DFT results

r2SCAN+rVV10 gives silver magnesium tin chloride (Ag2MgSn2Cl8) [C2] a net magnetic moment μ of 0.00 Bohr magnetons per atom.

r2SCAN gives Zr3V2Si3C(21-30) surface [P6_3/mcm] a specific surface energy of 2.17 J m-2.